DFT results

- tungsten disilicide (Fddd, #70): GGA-PBE calculated band gap 0.00 eV [measured: WSi2 (hexagonal, P6222): band gap = 0.4 eV (film, resistivity vs temperature)]
- Nb₄AsP₃ (Pmm2, #25): GGA-PBEsol lattice constant a 3.338 Å, lattice constant b 3.357 Å, lattice constant c 11.38 Å, density 7.028 g/cm³, mean distance to the nearest neighbour 2.528 Å, shortest distance from P to its first shell of neighbours 2.511 Å
- Mn₂FeNi intermetallic (P4/mmm, #123), -2.25% uniaxial strain along [110]: GGA-PBE volume 11.7 Å³ per atom
- vanadium tantalum germanide (VTaGe₄) (Pmc2₁, #26): GGA-PBEsol volume 15.8 Å³ per atom
- PdFe intermetallic (Pm3̄m, #221): GGA-PBE (remark: not the ground state) largest spin moment on one atom 3.093 μB [measured: PdFe (CuAuI type, P4/mmm): ordered moment = 2.85 μB (for Fe)]
- mercury zinc selenide (HgZnSe₂) (P3m1, #156), +3% shear strain between [11-20] and [1-100]: GGA-PBEsol (remark: without LO-TO splitting) highest zone-center phonon frequency 207 cm⁻¹
- Mo₆Cu₇ intermetallic (R3̄m, #166), +3% biaxial strain in the (0001) plane, other dimensions held: GGA-PBEsol density of states within about 0.4 eV of the Fermi level 0.863 states/eV per atom, energy relative to the unstrained cell 34.76 meV/atom, mean in-plane stress, positive in tension 13.51 GPa
- In₃BN₄ (P3m1, #156): SevenNet-l3i5 (machine-learned potential) (remark: without LO-TO splitting) highest zone-center phonon frequency 1101 cm⁻¹